Computed values

Al$_4$P$_3$As (space group R3m, no. 160); DFT (LDA); harmonic mean of the directional hole effective masses 0.330 m_e
LaAlTa$_2$O$_8$ (space group Cm, no. 8); DFT-PBE (remark: doubtful); harmonic mean of the directional hole effective masses 3.189 m_e